YAB (YAl3(BO3)4) (R32), at 600 K
functional: r2SCAN
lattice component of thermal conductivity (κ<sub>l</sub>): 5.2 W/m-K
isotopically pure κ<sub>ph</sub>: 5.2 W/m-K
lattice thermal conductivity at a grain size of 100 nm: 4.6 W/m-K
lattice thermal diffusivity α<sub>L</sub>: 1.4 mm²/s
constant-volume volumetric heat capacity ρc_v: 3.81 MJ/(m³ K)
heat-capacity-weighted relative anharmonic linewidth (% of phonon frequency): 2.4

InWO<sub>2</sub> (#12)
functional: r²SCAN+U
square root of the a-axis mean-square displacement of In at 298 K: 0.122 angstrom
root mean square displacement (RMSD) of In along the crystallographic b axis at 298 K: 0.141 angstrom
u<sub>rms</sub>,∥c(In, 298 K): 0.085 angstrom
square root of the a-axis mean-square displacement of W at 298 K: 0.086 angstrom
root mean square displacement (RMSD) of W along the crystallographic b axis at 298 K: 0.069 angstrom
u<sub>rms</sub>,∥c(W, 298 K): 0.070 angstrom

ordered Ba<sub>0.5</sub>Ca<sub>0.5</sub>O (#62)
functional: r2SCAN
average Ba vibrational frequency ω<sub>av</sub>: 101 cm⁻¹
average Ca vibrational frequency ω<sub>av</sub>: 243 cm⁻¹
average O vibrational frequency ω<sub>av</sub>: 300 cm⁻¹

Cu<sub>2</sub>MnGeTe<sub>2</sub>S<sub>2</sub> (#5), 300 K
functional: r2SCAN
κ<sub>ph</sub> ∥ a: 4.7 W/m-K
lattice contribution to the b-axis thermal conductivity: 4.7 W/m-K
lattice thermal conductivity along [001]: 4.8 W/m-K

Cu7Ag (P4/mmm)
functional: r2SCAN
high-frequency edge of the phonon DOS: 251 cm⁻¹
mean vibrational frequency: 159 cm⁻¹
Debye temperature θ<sub>D</sub> from the average phonon frequency: 305 K
widest gap in the phonon density of states: 0 cm⁻¹
ZPE: 29.6 meV per atom
specific heat at constant volume at 298 K: 0.342 J/(g K)

Ca<sub>2</sub>GaGeN (#11), holes
functional: r²SCAN+SOC
remark: The undoped crystal's own electrons and holes change the coefficient by 10 μV/K or more up to 10¹⁹ per cm³ at 300 K, up to 10¹⁹ at 600 K and up to 10²⁰ at 900 K, and the second set's often at heavier doping and lower temperature too. Those values hang on the gap, and on giving electrons and holes the same relaxation time. r2SCAN usually makes a gap too narrow. HSE06 gives these bands a gap of 0.42 eV
S (300 K, doping 1e+18 cm⁻³): 157 μV/K
S (300 K, doping 1e+19 cm⁻³): 190 μV/K
S (300 K, doping 1e+20 cm⁻³): 70 μV/K

Cs2PO3F (Pnma)
functional: r2SCAN
average self-force constant of Cs: 34 N/m
average self-force constant of P: 1024 N/m
average self-force constant of O: 330 N/m
average self-force constant of F: 154 N/m

AgNiAuF<sub>6</sub> (#163)
functional: r²SCAN+U
average Ag vibrational frequency ω<sub>av</sub>: 97 cm⁻¹
average Ni vibrational frequency ω<sub>av</sub>: 225 cm⁻¹
average Au vibrational frequency ω<sub>av</sub>: 125 cm⁻¹
average F vibrational frequency ω<sub>av</sub>: 262 cm⁻¹

stannite copper magnesium tin selenide, electrons
functional: HSE06+SOC
S (600 K, doping 1e+18 cm⁻³): -332 μV/K
S (600 K, doping 1e+19 cm⁻³): -155 μV/K
S (600 K, doping 1e+20 cm⁻³): -66 μV/K

C<sub>14</sub>H<sub>26</sub>CdN<sub>2</sub>O<sub>12</sub> (#2), holes
functional: r²SCAN+SOC
remark: The holes are so heavy that they may hop rather than move in bands, which the calculation assumes
S (600 K, doping 1e+18 cm⁻³): 821 μV/K
S (600 K, doping 1e+19 cm⁻³): 623 μV/K
S (600 K, doping 1e+20 cm⁻³): 424 μV/K
S (600 K, doping 1e+21 cm⁻³): 224 μV/K

TlC<sub>4</sub>O<sub>2</sub>F<sub>2</sub> (#2), electrons
functional: HSE06+SOC
maximum S²σ/τ at 300 K: 4.8 ×10¹⁰ W/(m K² s)
maximum S²σ/τ at 600 K: 11 ×10¹⁰ W/(m K² s)
maximum S²σ/τ at 900 K: 14 ×10¹⁰ W/(m K² s)

Ba<sub>2</sub>AgSi<sub>3</sub> (#70)
functional: r²SCAN+SOC
remark: The undoped crystal's own electrons and holes change the coefficient by 10 μV/K or more up to 10¹⁹ per cm³ at 300 K, up to 10²⁰ at 600 K and up to 10²¹ at 900 K, and the second set's often at heavier doping and lower temperature too. Those values, of which some even have their sign reversed, hang on the gap, and on giving electrons and holes the same relaxation time. r2SCAN usually makes a gap too narrow. HSE06 gives these bands a gap of 0.17 eV
intrinsic σ/τ along c at 300 K: 0.52 ×10¹⁸ per Ω m s
intrinsic σ/τ along c at 600 K: 2.4 ×10¹⁸ per Ω m s
intrinsic σ/τ along c at 900 K: 4.4 ×10¹⁸ per Ω m s